Computed values

## Ru(EtCp)2 adsorbed on a free monolayer of WSe2, adsorbed without dissociation, 0.66/nm²
ωB97M-V//r2SCAN+rVV10 results
remark: not checked against measurements
adsorption energy (negative if bound): -0.84 eV

## H* on a-Al2O3, OH density 7.2 nm⁻², 0.90/nm² coverage
RPBE-D3//r2SCAN+rVV10 results
remark: not checked against measurements; a self-trapped state could be lower; one small patch, and a learned potential made the glass; the surface is metastable, as it has a lower form; a bond of the surface opens
adsorption energy (negative if bound): -0.20 eV
adsorption energy E_ads, with ½ E(H2) as the adsorbate reference: 2.09 eV

## SiF4(ads) on surface-fluorinated wurtzite-structure ZnO(10-10) with 11.9 F per 100 Å², adsorbed without dissociation, 0.75/nm²
rev-vdW-DF2//r2SCAN+rVV10 results
remark: not checked against measurements; distant slab atoms move, so it may depend on the cell's size; the surface is metastable, as it has a lower form; a bond of the surface opens
adsorption energy (negative if bound): -0.02 eV

## WCl5 adsorbed on Si(100)-(2×1), with one Cl on each dimer atom, coverage 0.85 per nm², intact
ωB97M-V//r2SCAN+rVV10 results
remark: not checked against measurements
adsorption energy (negative if bound): -0.46 eV